Compound & Space group & Theory & Remark & Pugh's ratio B/G & Longitudinal sound velocity v$_L$ [km/s] & Transverse acoustic velocity [km/s] & Mean sound speed [km/s] & T$_D$ [K] & Minimum lattice thermal conductivity [W/m·K] \\
\hline
K$_2$BiI$_5$O$_{15}$ & Aem2, #39 & r2SCAN & - & 1.80 & 3.37 & 1.90 & 2.12 & 245 & 0.60 \\
Ga$_2$InAg$_9$ & P4/mmm, #123 & r2SCAN & metallic, and in good metals electrons carry most of the heat & 4.68 & 3.54 & 1.44 & 1.63 & 188 & 0.53 \\
Au$_2$RhY$_5$ & Pbam, #55 & r2SCAN & metallic, and in good metals electrons carry most of the heat & 3.28 & 3.62 & 1.69 & 1.90 & 193 & 0.45 \\
WZnCa$_2$O$_6$ & C2/m, #12 & r2SCAN & - & 2.49 & 6.29 & 3.22 & 3.61 & 472 & 1.4 \\